{"compound": "Co", "space_group": "Fm-3m", "system": "Mn_Co-C_i pair, 108-site supercell", "method": "DFT (r2SCAN)", "Mn–C separation in the most stable configuration found [Å]": 1.95}